Computed values

r2SCAN meta-GGA predicts that fluorine interstitial in low-density a-InGaZnO4 with a density of 5.53 g cm⁻³ (averaged across sites) (remark: a learned potential made the glass; not checked against measurements; a lower hop is often missed; one hop doesn't show how mobile it is) has a minimum single-hop activation energy for F migration, q = -1 of 1.14 eV. PBEsol on r2SCAN geometries predicts that vacancy-assisted chromium migration in NbC in No. 225 (Nb-site substitutional–vacancy pair, vacancy also on the Nb site) (remark: not checked against measurements; the ideal crystal is unstable in this method) has a solute–vacancy binding enthalpy at 0 K (positive when the pair is bound) of 0.07 eV. HSE06 on r2SCAN geometries predicts that an O atom (bonded to 3 In and 1 Zn; 2.96 Å from the defect) (the lower in coupling of 2 such) at an O vacancy with one H 3.8 Å away (charge -1; as H on metal; the missing O was bonded to 1 Ga and 2 Zn; the metals nearest to the vacant site are In at 1.6 Å, In at 1.8 Å, Zn at 1.9 Å, Zn at 3.5 Å and In at 3.6 Å) in amorphous In-Ga-Zn-O (In:Ga:Zn = 5:1:3) (remark: such values missed their lab check; a learned potential made the glass; it may ionize in a larger cell; metals trap two of the electrons, and in HSE06 such forms are almost never as stable as charge +1) has a ¹⁷O QCC (C_Q) of 0.82 MHz. rev-vdW-DF2//r2SCAN+rVV10 predicts that the etch step (*O)3Si(OH) + HCl(g) → (*O)2SiCl(OH) + *OH (HCl breaking the Si-O back bond) on amorphous SiO2 surface with 1.4 free OH/nm² (initial coordination shell of the reacting Si: 4 O at 1.62, 1.63, 1.65 and 1.66 Å, scissile bond 1.66 Å, supercell area 1.45 nm²) (remark: not checked against measurements; one patch of a glass that a learned potential made; one site of one small amorphous model; the surface is metastable, as it has a lower form) has a reactant adsorption energy (negative if bound) of -0.37 eV and a product energy relative to the separated reactants of -1.17 eV. r2SCAN+rVV10 predicts that (1-102)-oriented α-Al2O3 with 1.6 HBr/nm² adsorbed on a previously adsorbate-free surface (surface unit cell of 1.22 nm²) has a mean net atomic charge (Bader) before modification, surface O that gains 1 added H neighbors of -1.70 e, a Q_Bader (mean, after modification) of surface O bonded to 1 added H of -1.55 e, a dbb(O–Al), mean over intact back bonds, before modification, surface O bonded to 1 added H of 1.845 Å and a mean O–Al back-bond length after modification, intact back bonds of surface O bonded to 1 added H of 1.972 Å. r2SCAN on r2SCAN+rVV10 geometries predicts that a C atom (in C2H6Al; bonded to 3 H and Al) of the adsorbed product of the step AlMe3 → AlMe2* + Me* on clean Cu(110) surface (surface coverage 0.93 nm⁻²) (remark: the product may have lower forms) has a ground-state partial charge on C from Bader analysis of -0.67 e, a Bader charge on C in the core-hole state, including the charge of the hole of -1.37 e and a core-hole-induced increase in the adsorbate's Bader electron count (overestimates CT) of 0.61. HSE06 on r2SCAN+rVV10 geometries gives polar orthorhombic (Pca21) ZrO2 with N on 1.56% of the anion sites and Cl on 1.56% of the anion sites (polarization flipped uniformly in a stress-free Zr32O62NCl cell, Pbcm route with oxygen moving to the other side of the cation planes) (remark: not checked against measurements) an energy barrier for polarization reversal of 147.9 meV per formula unit. DFT (PBEsol) predicts that gold substituting for indium in cubic In2O3 (In site with S6 symmetry, neutral charge state) has a distance between Au and its 4 nearest O neighbours of 2.04 Å, a longitudinal force constant ΦL(Au–O) for the 4 O atoms nearest to Au of 10.4 eV/Å², a d(Au–O) for the 5th–6th nearest O atoms of 2.58 Å and a k_stretch(Au–O) for the 5th–6th nearest O of 1.0 eV/Å². r2SCAN+rVV10//rev-vdW-DF2 gives SiCl3CH3* dissociation to SiCl2CH3* and Cl* on Mo/Si-terminated t-MoSi2(110) (remark: the same calculation in rev-vdW-DF2 missed its lab check; the saddle has no imaginary mode on a rigid slab) an intrinsic activation energy of the surface step, from the adsorbed reactant of 0.44 eV and a saddle-point energy with respect to the gaseous reactant of -1.12 eV. HISS predicts that an H interstitial near the Al2SiO5/GaN(0001) interface (a-Al2SiO5/GaN(000-1) (N face) interface 2, 3.3 Å into the a-Al2SiO5, 1 O bonded at q = +1, 2 Al bonded at q = -1) (remark: one site in one model; includes a wider rearrangement of the stack; not converged with the cell's size; the same calculation in HSE06 missed its lab check) has a (+1/-1) charge transition level above the VBM of GaN of 3.36 eV. transition-state theory on r2SCAN+rVV10 gives the etch step CF3I(g) → CF2 (on 1 Al) + F (on 1 Al) + I (on 1 Al), where the CF2 is held only through its F, with no bond from its C to the surface (CF3I breaking its C-I bond) on bare AlN(10-10) slab (0.93 nm² supercell) (remark: not checked against measurements) a log₁₀ of the barrier-crossing rate (s⁻¹ per free site) from the gas phase at 250 °C and 1 Torr of 2.5, a log₁₀ of the barrier-crossing rate (s⁻¹ per free site) from the gas phase at 600 °C and 1 Torr of 2.2, a log10 of the rate constant in s⁻¹ for passage from the adsorbed state through the TS at 25 °C of -2.9, a log10 of the rate constant in s⁻¹ for passage from the adsorbed state through the TS at 250 °C of 3.8 and a log10 of the rate constant in s⁻¹ for passage from the adsorbed state through the TS at 600 °C of 7.3. HSE06 hybrid DFT gives a Si vacancy–H complex near the Si4O5N2/Si(001) interface (at a depth of 1.0 Å in the Si from interface 1) (remark: one site in one model; the defect moves or rebonds away from this site) a net magnetic moment (spin only) in charge state 0 of 1 μB, a shortest bond distance from the H atom, to a neighbouring Si, charge state 0 of 1.488 Å, an intrinsic atomic orbital charge, H atom, q = 0 of -0.06 e and a largest Hirshfeld-projected spin on any one atom, an Si atom, charge state 0 of 0.54 μB.